When K4IBr3 in Pm-3m is calculated with r2SCAN+rVV10, the dNN(K–Br) is 3.34 Å and the dNN(K–I) is 3.34 Å. We ran r2SCAN+U on Li2NiGaO4 in #10 and found that its dNN(Ni–O) is 1.91 Å, its dNN(Ga–O) is 1.96 Å and its dNN(Li–O) is 2.08 Å. When C10H12FeN6O2PdS4 in #2 is calculated with r2SCAN+rVV10, the dNN(O–H) is 1.00 Å, the dNN(C–H) is 1.08 Å, the dNN(C–N) is 1.17 Å, the dNN(C–S) is 1.64 Å, the dNN(Fe–N) is 2.06 Å and the dNN(Pd–S) is 2.34 Å. When Ca2Au6Sb in P-3m1 is calculated with r²SCAN, the dNN(Au–Sb) is 2.77 Å and the dNN(Ca–Au) is 3.17 Å. When VPd12Zn3 in P4/mmm is calculated with r²SCAN, the shortest Pd–Pd distance is 2.71 Å, the dNN(V–Pd) is 2.71 Å and the dNN(Pd–Zn) is 2.72 Å. When Zr2CoAs2 in #194 is calculated with r²SCAN, the dNN(Co–As) is 2.30 Å and the dNN(Zr–As) is 2.73 Å. When Fr2TlZrOF5 in #107 is calculated with r²SCAN, the dNN(Zr–O) is 1.89 Å, the dNN(Zr–F) is 2.07 Å, the dNN(Tl–O) is 2.50 Å and the dNN(Fr–F) is 3.36 Å. When Sc2NiPt in #123 is calculated with r²SCAN, the dNN(Sc–Ni) is 2.76 Å and the dNN(Sc–Pt) is 2.82 Å. We ran r²SCAN on Gd2Fe17N3 in #166 and found that its dNN(Fe–N) is 1.89 Å, its shortest Fe–Fe distance is 2.41 Å and its dNN(Gd–N) is 2.52 Å. When TlGaSiO4 in #173 is calculated with r²SCAN, the dNN(Si–O) is 1.62 Å, the dNN(Ga–O) is 1.82 Å and the dNN(Tl–O) is 2.95 Å. When CsSn2VF8 in P-1 is calculated with r2SCAN+U, the dNN(V–F) is 1.92 Å, the dNN(Sn–F) is 2.03 Å and the dNN(Cs–F) is 2.90 Å. We ran r2SCAN+rVV10 on Ca6Sb3O2 in #139 and found that its dNN(Ca–O) is 2.27 Å and its dNN(Ca–Sb) is 3.18 Å.